Simulation summary

Formula, Symmetry, System, Theory, Remark, Formation energy from the elements [eV per atom], lab value
Ca₂CdS₄Sn, "P4/mmm, #123", -, PBE, -, -1.29, -
CuH4GaO4, P2/m, -, MACE-MPA-0 (machine-learned potential), doubtful: it includes the strain energy of another functional's geometry, -1.11, -
Ge2Bi2STe4, Cm, -, r²SCAN, doubtful: it includes the strain energy of another functional's geometry, -0.11, -
ordered Sc₀.₅Al₀.₅N, "C2/m, #12", -, PBEsol, -, -1.58, -
Mg₇SSeTe₅, "Cm, #8", -, LDA, -, -0.97, -
Gd2Ni8P, Amm2, -, PBE+U, -, -0.50, -
TaWCo4, F-43m, spins ferromagnetic, PBE, -, -0.09, -
C₂TaV, "P4/mmm, #123", -, r2SCAN+rVV10, -, -0.63, -
MoO₉W₂, "Cmmm, #65", -, LDA, doubtful: it includes the strain energy of another functional's geometry, -2.39, -
CaMg₂Pb, "P4/mmm, #123", -, LDA, doubtful: it includes the strain energy of another functional's geometry, -0.15, -
CaCdHg₆S₈, "P-42m, #111", -, PBE, -, -0.40, -
ordered WS₀.₇₅SeTe₀.₂₅, "P3m1, #156", -, PET-OMAD-S (machine-learned potential), doubtful: it includes the strain energy of another functional's geometry, -0.61, -
ordered VS₁.₅Te₀.₅, "P3m1, #156", -, PBE+D3(BJ), -, -0.80, -
BrCs₂PPb, "Cmmm, #65", -, r²SCAN, -, -0.74, -
MoO₆Te, "Pmm2, #25", -, PBE, -, -1.30, -
Mo4S4SeTe3, Pm, -, PBE+D3(BJ), -, -0.67, -
As₂BiGa₂In, "P3m1, #156", -, PET-OMAD-S (machine-learned potential), -, -0.12, -
EuLa₂Ni₃Zn, "Cmcm, #63", -, PBE+U, -, -0.28, -
MnFe2Co, Pmmm, -, PBE, -, 0.02, -
NbN (niobium mononitride), "P6₃mc, #186", -, PBE, doubtful: it includes the strain energy of another functional's geometry, -0.78, "NbN (phase not stated): formation enthalpy = -59 kcal/mol, or -1.28 eV/atom (298 K)"
FeO₂Zn, "P-6m2, #187", -, vdW-DF-cx, not the ground state, -1.29, -
ordered NbSSe₀.₅Te₀.₅, "P3m1, #156", -, PBE+D3(BJ), -, -0.90, -
Ca2ZrHfO6, R3m, -, SCAN, doubtful: it includes the strain energy of another functional's geometry, -3.58, -
Sb₃Te₄, "P6₃/m, #176", -, PBEsol, -, 0.04, -